Computed values

According to RPBE on r²SCAN geometries, a Fe substitutional on Si (Fe_Si) in Ti5Si3 (pentatitanium trisilicide) [P63/mcm] (remark: not checked against measurements) has a defect formation energy of dissolved Fe, chemical potentials fixed by bulk Fe and bulk Si of 2.19 eV.
At the r²SCAN+rVV10 level, the band of the wag of NH2 bonded to N and Rh (mixed with the bend of NH bonded to N and two Rh; one mode per cell) at the reacting site after the step N2H4 → NHNH2* + H* (N2H4 dissociates at a bond to H) on clean Rh(111) surface (1.0 nm² cell) (remark: not checked against measurements; the product may have lower forms) shows an absolute IR intensity A per cell (E-field perpendicular to the surface) of 24 km/mol.
At the PBEsol level, the solute Cu on the (111) surface of Co [Fm-3m] (unreconstructed, with the B step (close-packed, with a triangular microfacet), on the vicinal (332) surface with terraces 11.3 Å wide, one Cu per 7.3 Å of step, with Cu as an adatom on the terrace, in an hcp hollow) shows a height relative to the unrelaxed terrace of 1.83 Å and a shortest copper-cobalt distance of 2.35 Å.
At the r2SCAN level, an In atom (bonded to 5 O at 2.08 to 2.29 Å) in amorphous oxide with a metal composition of In:Ga:Zn = 3:1:1 (defect-free, quenched sample 6) (remark: such values missed their lab check, which had only other elements; a learned potential made the glass) shows a ¹¹⁵In NQCC (C_Q) of -199 MHz and an electric-field-gradient (EFG) asymmetry η of 0.65.
According to r2SCAN, N on O's site next to Sr on Hf's site in HfO2 [Pca21] (charge +2, at a 3-fold site of O, C1 symmetry, local vibrational mode: the highest of 2) (remark: its lab check passed, but had no case like this) has a harmonic vibrational wavenumber of 1120 cm-1, a harmonic wavenumber after ¹⁴N → ¹⁵N isotopic substitution at the defect N atom of 1098 cm-1 and an ω_harm (¹⁶O→¹⁸O, one O at 1.35 Å from defect N) of 1102 cm-1.
According to RPBE//rev-vdW-DF2, the reaction MoBr4* + B* → MoBr3* + BBr* on Mo(110) precovered with 23.2 B per nm² (1.12 nm² cell) (remark: the path may rise further; only an estimate, as no saddle converged) has an E_TS − E_IS, with the reactants adsorbed separately as the initial state of 0.73 eV.
At the r2SCAN level, S diffusion along the Σ5 (001) twist grain boundary in fcc Cu (remark: this method missed its lab check) shows an energy difference between substitutional S and the most stable state of S there of 0.00 eV, a relative energy of the substitutional S–vacancy pair on Cu sites, referenced to the most stable S state there of 0.19 eV and a relative energy of the S interstitial or interstitialcy, referenced to the most stable S state there of 0.20 eV.
At the r2SCAN level, the B–H complex (B_Be–H_i) in α-beryllia (charge 0) shows a Bader charge of one O atom 1.6 Å from the defect center of -1.68 e, an average net Bader charge of 2 oxygen atoms at a distance of 1.7 Å from the defect centre of -1.68 e, an average net Bader charge of 2 beryllium atoms at a distance of 1.8 Å from the defect centre of 1.73 e, an average net Bader charge of 3 oxygen atoms at a distance of 2.3 Å from the defect centre of -1.71 e, an average net Bader charge of 2 beryllium atoms at a distance of 2.3 Å from the defect centre of 1.72 e and a Bader charge of one Be atom 2.7 Å from the defect center of 1.72 e.